{"formula": "2H-SnS2", "sg": "P-3m1", "case": "+1% isotropic strain within the (0001) plane", "xc": "PBE+D3(BJ)", "energy relative to the unstrained cell [meV/atom]": 1.868, "mean in-plane stress, positive in tension [GPa]": 1.398}
{"formula": "In6As5N", "sg": "P31m", "case": "+2.4% isotropic strain within the (0001) plane", "xc": "PET-OMat-S+D3(BJ) (machine-learned potential)", "energy relative to the unstrained cell [meV/atom]": 10.74, "mean in-plane stress, positive in tension [GPa]": 2.674}
{"formula": "CoPt4Pd3Si8", "sg": "Pm", "case": "+2.4% uniaxial strain parallel to [100]", "xc": "PET-OMat-S (machine-learned potential)", "energy relative to the unstrained cell [meV/atom]": 2.974, "uniaxial stress, positive in tension [GPa]": 2.671}
{"formula": "Hg4Zn4S7Se", "sg": "P3m1", "case": "-4.5% uniaxial strain along [0001], other dimensions held", "xc": "Stillinger-Weber (force field)", "energy relative to the unstrained cell [meV/atom]": 20.01, "uniaxial stress, positive in tension [GPa]": -6.438}
{"formula": "ordered Si0.0625Ge0.9375", "sg": "P3m1", "case": "+1% isotropic strain within the (0001) plane", "xc": "GFN1-xTB (tight binding)", "energy relative to the unstrained cell [meV/atom]": 2.086, "mean in-plane stress, positive in tension [GPa]": 1.354}
{"formula": "defect chalcopyrite CdGa2Te4", "case": "-1.5% uniaxial strain parallel to [001]", "xc": "PBEsol", "energy relative to the unstrained cell [meV/atom]": 0.596, "uniaxial stress, positive in tension [GPa]": -0.385}
{"formula": "Co3Sn2", "sg": "R-3m", "case": "+4.5% biaxial strain in (0001), no Poisson relaxation", "xc": "SevenNet-0 (machine-learned potential)", "energy relative to the unstrained cell [meV/atom]": 44.96, "mean in-plane stress, positive in tension [GPa]": 9.228}
{"formula": "ordered Ge0.2Si0.8", "sg": "Cm", "case": "-1% isotropic strain within the (100) plane", "xc": "PET-OMat-S (machine-learned potential)", "energy relative to the unstrained cell [meV/atom]": 2.492, "mean in-plane stress, positive in tension [GPa]": -1.906}